Q: What does r2SCAN meta-GGA give for He trapped at a vacancy of Ir in IrO2 [P42/mnm] (He next to 6 O) (remark: not checked against measurements)?
A: The binding energy of interstitial He to the vacancy (positive if they attract, without zero-point energy) is 1.04 eV and the binding energy of interstitial He to the vacancy (positive if they attract, with zero-point energy) is 1.05 eV.